Calculated properties

PBE0-D3(BJ)//ωB97X-D3(BJ) gives the gas-phase ion-pair formation e⁻ + Pd(OH)(hfac) → Pd(hfac)⁺ + OH⁻ + e⁻ (hfac: hexafluoroacetylacetonato) (remark: not checked against measurements) a thermochemical threshold Eth(0 K) of 9.40 eV.
r²SCAN gives a Zn atom (bonded to 4 O; 2.98 Å from the defect) at interstitial H (charge -1; as H on metal; nearest metals Ga at 1.6 Å, Ga at 2.4 Å, Zn at 3.0 Å, Zn at 3.2 Å and Zn at 3.3 Å) in amorphous oxide of Ga and Zn in the atomic ratio 1:2 (remark: not checked against measurements; a learned potential made the glass; usually not the lowest form at this charge; includes a lasting rearrangement of the glass; without the cell's charged background, about 0.2 eV higher per unit of positive charge; with the core hole its sign may differ) a Zn 1s XPS binding energy shift (initial-state approximation) referenced to the mean of all Zn sites in the defect-free film of 0.42 eV and an initial-state Zn 1s core-level binding energy shift relative to the same atom in the defect-free structure of -0.24 eV.
LAK ΔSCF on r2SCAN geometries gives a Hf atom (bonded to 6 O at 2.02 to 2.71 Å and 1 N at 2.14 Å; bonded to the added N; 3.0 Å into the orthorhombic Hf0.5Zr0.5O2 from the electrode's outer plane that the polarization points away from) at N on O's site (1.3 Å outside the electrode's outer plane that the polarization points away from) in a stack of orthorhombic Hf0.5Zr0.5O2 between W(001) electrodes with 6.0 more O per nm² (remark: atoms' shifts narrowly missed their lab check; one small model of the interface; the stack has a lower, rebuilt form; the shift's zero is unsure by a few tenths of an eV; the frozen core made Hf's shifts 21% too large in test molecules) a Hf 4f core-level shift from the average 3–5.5 Å-from-metal line of undefected orthorhombic Hf0.5Zr0.5O2 of -0.48 eV.
r2SCAN on HSE06 geometries predicts that substitutional N on the O site adjacent to substitutional Sc on the Hf site in m-hafnium oxide (charge +1, spin 1/2, on the O site with 3 Hf at a mean 2.08 Å, about C1 symmetry, nucleus: Hf with 6 O at 2.05 to 2.24 Å and 1 N at 2.22 Å, 2.22 Å from the atom with the most spin) has a ∫(ρ↑ − ρ↓) dV over the atom's Voronoi cell of -0.006 electrons.
r2SCAN ΔSCF on r2SCAN+rVV10 geometries predicts that a C atom (bonded to 3 F and C; one of 2 alike) of intact adsorbed hexafluoroacetylacetone (enol) on clean Si(100)-p(2×2) with buckled dimers (adsorption density 0.85 nm⁻²) (remark: not checked against measurements) has an initial-state part of the C 1s shift (relative to C bonded to 3 F and C in gaseous Hhfac, a mean over 2 such atoms) of -0.34 eV.
r2SCAN on HSE06 geometries gives substitutional F on the O site adjacent to an interstitial H atom in hafnium silicate (space group #141) (charge +1, spin 1/2, about C1 symmetry, nucleus: Si with 3 O at 1.60 to 1.61 Å and 1 F at 1.70 Å, 1.98 Å from the atom with the most spin) (remark: this charge is never the stable one) a ∫(ρ↑ − ρ↓) dV over the atom's Voronoi cell of 0.012 electrons.
HSE06 ΔSCF on r2SCAN+rVV10 geometries predicts that a surface O atom (bonded to 2 Zr, and to Hf of the adsorbate; 0.3 Å below the adsorbate-free surface's top heavy atom) beside the adsorbed product of the step O-Hf(NEtMe)3* + H2O → O-Hf(NEtMe)2(OH)* + HNEtMe (earlier: Hf(NEtMe)4 binds at O-H and loses NEtMe as HNEtMe) on hydroxylated monoclinic ZrO2(001), with 7.5 bridging OH per nm² (coverage 0.93 per nm²) (remark: its lab check passed, but had no case like this; the product may have lower forms) has a binding energy Eb of the oxygen 1s level with respect to the vacuum level of the surface without adsorbates (calibrated to one measured line) of 535.10 eV and a XPS chemical shift of O 1s from the substrate component of 0.05 eV.
HSE06 + one-dimensional multiphonon theory predicts that substitutional Mo on the Al site in alpha-alumina (net magnetization 3 μB (q = 0), 2 μB (q = -1)) (remark: the carrier changes its orbital on the way; from an extrapolated curve; such values missed their lab check badly, and real capture can be far faster) has an electron trapping cross-section at 300 K, direct multiphonon mechanism, trap charge 0 before capture of 6.9e-17 cm², an electron trapping cross-section at 150 K, direct multiphonon mechanism, trap charge 0 before capture of 9.5e-17 cm², an electron trapping cross-section at 450 K, direct multiphonon mechanism, trap charge 0 before capture of 5.7e-17 cm², a direct multiphonon electron capture coefficient at 300 K for the defect in charge state 0 of 1.3e-09 cm³/s and an apparent activation energy for thermally activated electron capture, from σn(T) near 300 K, capture at charge 0 of -0.01 eV.
r2SCAN ΔSCF gives a Ga atom (neighbours O at 1.78, 1.80, 1.87 and 1.90 Å; nearest metal Ga at 2.99 Å; 2.41 Å from the defect) at interstitial H (charge +1; as a hydroxyl; nearest metals Ga at 2.4 Å, Ga at 2.4 Å, Ga at 2.8 Å, Ga at 3.0 Å and Ga at 3.3 Å) in amorphous Ga2O3 (remark: not checked against measurements; a learned potential made the glass; without the cell's charged background, about 0.2 eV higher per unit of positive charge) a ΔBE(Ga 2p) relative to the Ga mean in the defect-free film of 0.40 eV.
LAK on r2SCAN geometries predicts that an In atom (bonded to 6 O; to 5 O without the defect; 2.95 Å from the defect) at an O vacancy (charge +2; the missing O was bonded to 3 In; nearest metals In at 1.9 Å, In at 2.2 Å, In at 2.5 Å, In at 3.0 Å and In at 3.2 Å) in amorphous In-Zn oxide (In:Zn = 2:1) (remark: such values missed their lab check, which had only other elements; a learned potential made the glass) has a ¹¹⁵In quadrupolar coupling constant C_Q of 144 MHz.
LDA predicts that polar orthorhombic (Pca21) ZrO2 with Se on 3.12% of the anion sites (stress-free, Zr32O62Se2 cell, uniform polarization reversal with oxygen crossing the cation planes, through Pbcm) (remark: the same calculation in r2SCAN+rVV10 missed its lab check; real films switch at far lower fields) has an intrinsic coercive field from max. dE/dP along the path, forward switching of 10.7 MV/cm and a backward intrinsic coercive field (maximum-slope estimate from the switching path) of 10.7 MV/cm.
HSE predicts that Cd on Ga's site in wurtzite GaN (space group P63mc) (charge 0, spin 1/2, about Cs symmetry, nucleus: Ga with 4 N at 1.91 to 1.95 Å, 4.77 Å from the atom with the most spin, mean of 2 alike) (remark: the isotropic part lacks core polarization) has an isotropic hf interaction constant a of ⁶⁹Ga of -12.9 MHz and a ⁶⁹Ga anisotropic hyperfine parameter b (A∥ = a + 2b) of 0.86 MHz.
r2SCAN on HSE06 geometries gives substitutional As on the Ge site in rutile germanium dioxide (space group #136) (charge 0, spin 1/2, about D2h symmetry, nucleus: As with 6 O at 1.93 to 1.96 Å, part of the defect and with the most spin) (remark: this charge is never the stable one; the sign means little, as η is near 1) a ⁷⁵As NQCC of -23.2 MHz.
r2SCAN on r2SCAN+rVV10 geometries predicts that a surface Mo atom (bonded to 10 Mo, and to 2 C and Co of the adsorbate; 0.2 Å above the adsorbate-free surface's top heavy atom; one of 3 alike) beside intact adsorbed CoCp2 on Mo(110) (clean surface) (adsorption density 0.89 nm⁻²) (remark: partly dissociated, with a bond stretched by over 18%) has an atoms-in-molecules (AIM) charge on Mo in the ground state of 0.36 e, a final-state Bader charge of Mo, including the core-hole charge of -0.10 e and an initial-state ΔBE(Mo 3d5/2) range across like atoms (max − min) of 0.08 eV.
ωB97M-V/C-PCM//B3LYP-D4 gives the wet step in which aqueous HF2⁻ breaks the Sn-O bond of Sn(OH)3-OSn(OH)2CH3 (tin-oxo resist cluster model) (explicit solvation by 3 further H2O, 1 mol dm⁻³ etchant, mechanism in which the metal first coordinates the new ligand) (remark: this method missed its lab check; the metal has fewer neighbors than in many solids, so may react far more easily than its film; the metal may hold too few waters; ωB97M-V's barriers on metals are below measured ones; forms with a further bridge, which can be much lower, were left out) an effective activation Gibbs energy at 25 °C (maximum rise above the lowest preceding minimum, reactants included) of 48.5 kJ mol⁻¹ and a log10 of the reaction rate per bond in 1/s from the Eyring equation at 25 °C with 1 M etchant of 4.3.
r2SCAN+rVV10 gives initially bare W(110), after adsorbing 3.5 Br per nm² (0.85 nm² cell) a mean Bader charge before modification of surface W bonded to 1 Br of the added atoms of -0.07 e, a mean QTAIM (Bader) atomic charge of surface W in the modified surface, 1 added Br attached of 0.10 e, an average initial length of the W–W back bonds left unbroken by the modification, for surface W atoms that bond to 1 added Br of 2.717 angstrom and a mean bond distance from surface W carrying 1 added Br to its back-bonded W neighbors, intact bonds, after modification of 2.729 angstrom.
rev-vdW-DF2 gives an ordered monolayer of the phosphonic acid C10H6F17O3P (R-PO(OH)2 → RPO3* + H2, R = 1H,1H,2H,2H-perfluorodecyl) on unmodified gold (111) (packing density 2.29 molecules/nm², 1 per supercell) (remark: this kind of calculation missed its lab check; such changes were mostly too negative; without the herringbone reconstruction) a WF shift vs. uncoated substrate of 1.62 eV.
G0W0@ωB97X-D3(BJ)//ωB97X-D3(BJ) predicts that gaseous C2HF5 (name: pentafluoroethane) (remark: not checked against measurements) has an electron binding energy of occupied level 9, numbered downward from the highest with degenerate levels taken together of 21.2 eV, an electron binding energy of occupied level 10, numbered downward from the highest with degenerate levels taken together of 21.4 eV, an electron binding energy of occupied level 11, numbered downward from the highest with degenerate levels taken together of 23.5 eV, an electron binding energy of occupied level 12, numbered downward from the highest with degenerate levels taken together of 26.2 eV, an electron binding energy of occupied level 13, numbered downward from the highest with degenerate levels taken together of 39.0 eV and an electron binding energy of occupied level 15, numbered downward from the highest with degenerate levels taken together of 40.4 eV.
rev-vdW-DF2 predicts that the reaction Rh(acac)(cod)* + O* → Rh(cyclo[CH2CH2CHCHCH2CHCHCH])(acac)* + OH* on Rh(211) (acac: acetylacetonate, cod: 1,5-cyclooctadiene) (remark: this method puts whole depositions too far uphill; an adsorbate's ring lies on the surface, and has nearly left its metal) has a reaction energy E_rxn, non-interacting separate adsorbates of -0.88 eV.
r²SCAN predicts that an O atom (bonded to 2 In and 1 Ga; to 3 In and 1 Ga without the defect; 2.62 Å from the defect) at an O vacancy (charge 0; the missing O was bonded to 3 In and 1 Ga; nearest metals In at 1.5 Å, In at 2.4 Å, Ga at 2.5 Å, In at 2.6 Å and In at 2.8 Å) in amorphous oxide of In and Ga in the atomic ratio 3:1 (remark: such values missed their lab check; a learned potential made the glass; it may ionize in a larger cell; includes a lasting rearrangement of the glass; the sign means little, as η is near 1) has a NQCC C_Q for ¹⁷O of -3.13 MHz and an electric field gradient asymmetry parameter of 0.97.
harmonic transition-state theory on rev-vdW-DF2 gives dissociation of adsorbed Ir(C2H4) into adsorbed Ir and adsorbed C2H4 on Al/Ir-terminated IrAl(110) precovered with 5.9 AlCl/nm² (A = 1.02 nm²) (remark: this method missed its lab check on clean surfaces' barriers; the layer rearranges into a higher form than its reference, and a lower one may exist; only an estimate, as no saddle converged) a log10 of the rate constant of the forward reaction in s⁻¹ at 200 °C of -9.4, a log10 of the rate constant of the forward reaction in s⁻¹ at 300 °C of -5.6 and a log10 of the rate constant of the forward reaction in s⁻¹ at 400 °C of -3.0.
ωB97X-D3(BJ) predicts that the reactant adduct in the vapor-phase protolysis step IrCl3 + N2H4 → Ir(NH2NH)Cl2 + HCl (spin multiplicity 3) has a distance between the Ir and Cl atoms whose bond is broken in the reaction of 2.26 angstrom, a Mayer bond index of the Ir-Cl bond that the reaction cleaves of 0.92, a distance between the H and N atoms whose bond is broken in the reaction of 1.02 angstrom, a Mayer bond index of the H-N bond that the reaction cleaves of 0.94, an Ir-N internuclear distance for the bond formed in going from reactants to products of 2.07 angstrom and a MBO of the Ir–N bond that forms in the reaction of 0.68.
HSE06-D3(BJ) on r2SCAN+rVV10 geometries predicts that a single P atom on a pristine freestanding 1H-MoS2 monolayer (at the maximum of the minimum-energy path through the sheet) has a total magnetic moment μ_tot (spin contribution) of 1 μB and a calculated Eg at Γ (81-atom periodic sheet) of 0.54 eV.
harmonic transition-state theory on optB88-vdW//rev-vdW-DF2 predicts that the elementary step CH2NH* → CH2N* + H* at the Al/Ru-terminated (110) surface of RuAl (remark: the same calculation in rev-vdW-DF2 missed its lab check on barriers) has a log10 of the rate constant of the forward reaction in s⁻¹ at 200 °C of 7.8, a log10 of the rate constant of the forward reaction in s⁻¹ at 300 °C of 8.8, a log10 of the rate constant of the forward reaction in s⁻¹ at 400 °C of 9.5, a common logarithm of the rate constant of the back reaction in s⁻¹ per site, at 300 °C and unit coverages of 2.5 and a log10 of the reactive sticking probability at 300 °C of 0.0.